DFT results

## gas-phase dissociative electron attachment e⁻ + SeMe(vinyl) → SeMe⁻ + C2H3
B2GP-PLYP-D3(BJ)//ωB97X-D3(BJ) results
remark: not checked against measurements
thermodynamic threshold energy at 0 K: 1.45 eV

## gas-phase dissociative electron attachment e⁻ + AgCl(CNMe) → Ag(CNMe) + Cl⁻, CNMe: methyl isocyanide
ωB97M-V//ωB97X-D3(BJ) results
remark: not checked against measurements
thermodynamic threshold energy at 0 K: 1.03 eV

## gas-phase ion-pair formation e⁻ + Cu(NHMe) → Cu⁻ + NHMe⁺ (rearranged) + e⁻
ωB97M-V//ωB97X-D3(BJ) results
remark: not checked against measurements
thermodynamic threshold energy at 0 K: 7.01 eV

## dissociative ionization of gas-phase PtOF by electron impact to give PtO⁺ + F + 2e⁻
B2GP-PLYP-D3(BJ)//ωB97X-D3(BJ) results
remark: not checked against measurements; a ground state's spin is unsure
thermodynamic threshold energy at 0 K: 13.80 eV

## process e⁻ + InH2(NH2) → InH2 + NH2⁻ (dissociative attachment, gas phase)
CCSD(T)//ωB97X-D3(BJ) results
remark: not checked against measurements
thermodynamic threshold energy at 0 K: 2.60 eV

## dissociative electron attachment to gas-phase GeH2F yielding GeH2⁻ + F
B2GP-PLYP-D3(BJ)//ωB97X-D3(BJ) results
remark: not checked against measurements
thermodynamic threshold energy at 0 K: 3.21 eV

## the gas-phase dissociative electron attachment e⁻ + SnOBr2 → SnOBr⁻ + Br
ωB97M-V//ωB97X-D3(BJ) results
remark: not checked against measurements
thermodynamic threshold energy at 0 K: -1.05 eV

## the gas-phase dissociative electron attachment e⁻ + CoF(CO) → Co(CO)⁻ + F
ωB97M-V//ωB97X-D3(BJ) results
remark: not checked against measurements; spin-contaminated
thermodynamic threshold energy at 0 K: 4.91 eV

## dissociative electron attachment to gas-phase SiF2Br yielding SiFBr⁻ + F
PBE0-D3(BJ)//ωB97X-D3(BJ) results
remark: not checked against measurements
thermodynamic threshold energy at 0 K: 3.54 eV

## gas-phase dissociative electron attachment e⁻ + Al(allyl)Me2 → AlMe2 + allyl⁻
ωB97M-V//ωB97X-D3(BJ) results
remark: not checked against measurements
thermodynamic threshold energy at 0 K: 2.55 eV

## the gas-phase dissociative ionization e⁻ + C2H5 → C2H4⁺ + H + 2 e⁻, parent molecule: ethyl radical
B2GP-PLYP-D3(BJ)//ωB97X-D3(BJ) results
remark: not checked against measurements
thermodynamic threshold energy at 0 K: 11.80 eV

## gas-phase ion-pair formation e⁻ + AlCl2(OMe) → AlCl2⁻ + OCH3⁺ (rearranged) + e⁻
B2GP-PLYP-D3(BJ)//ωB97X-D3(BJ) results
remark: not checked against measurements
thermodynamic threshold energy at 0 K: 9.77 eV